First-principles data

At the r2SCAN+rVV10 level, orthorhombic ordered MoSe1.5Te0.5 (space group No. 44) ((010) plane strained biaxially by -1.5%) (remark: doubtful) shows a mean electron mass of 0.51 m_e.

According to HSE, an atomically thin sheet of ordered ZrPCl0.5Br0.5 (remark: doubtful: the step to a band edge, which was taken from another method's bands, may not hold here) has an ionization energy of 4.23 eV.